DFT results

tetragonal Fe2Be(301) (space group I4/mcm, #140) | r2SCAN | WF: 4.12 eV
NiAs-type magnesium sulfide | r2SCAN+rVV10 | shear modulus μ: 50 GPa | Young's modulus of elasticity: 125 GPa